We ran r²SCAN+rVV10 on a Pca2_1 ZrO2 (111) slab in vacuum (5 cation layers) (polar c direction, relaxed lateral lattice parameters, as-cut area basis, both faces bare) (remark: not checked against measurements; the k-mesh can miss a band edge) and found that its ionization potential (IP) on the positive-polarization side is 5.72 eV, its ionization potential (IP) of the negative polar face is 7.29 eV, its E_vac − E_CBM at the positive polar face is 2.85 eV, its electron affinity of the negative polar surface is 4.41 eV and its calculated bandgap (counting any surface states) is 2.87 eV. When a Pca2_1 Hf0.5Zr0.5O2 (010) slab in vacuum (8 cation layers) (polar axis c, Hf and Zr in alternate planes, in-plane lattice relaxed, with areas as cut, bare) is calculated with one-shot HSE06 on r²SCAN+rVV10 orbitals and geometries (remark: not checked against measurements; the k-mesh can miss a band edge), the IP (average of both sides) is 8.18 eV, the mean of the top- and bottom-surface EAs is 2.84 eV and the calculated bandgap (counting any surface states) is 5.34 eV. We ran one-shot HSE06 on r²SCAN+rVV10 orbitals and geometries on a free-standing (110) film of 5 cation layers cut from polar orthorhombic (Pmn21) HfO2 (indexed on a 3.4 × 5.1 × 3.8 Å cell, with 2 × (O replaced by NH) on each face per 47 Å² cell) (remark: this method missed its lab check; sensitive to the arrangement of H; the k-mesh can miss a band edge) and found that its ionisation energy I from bulk Ev (mean of top and bottom faces) is 6.98 eV. When a free-standing (101) film of 4 cation layers cut from anatase (I41/amd) TiO2 (2×1 cell, with 2 × (O replaced by NH) on each face per 39 Å² cell) is calculated with one-shot HSE06 on r²SCAN+rVV10 orbitals and geometries (remark: this method missed its lab check; sensitive to the arrangement of H; the k-mesh can miss a band edge), the ionisation energy I from bulk Ev (mean of top and bottom faces) is 7.14 eV. When a substrate-free film of 10 cation planes cut parallel to (110) from a halite-type MgO crystal (Fm-3m) (after in-plane lattice relaxation, areas referred to the as-cut slab, bare surfaces) is calculated with r²SCAN+rVV10 (remark: the same calculation in HSE06 missed its lab check; the k-mesh can miss a band edge), the ionisation energy I from bulk Ev (mean of top and bottom faces) is 5.79 eV.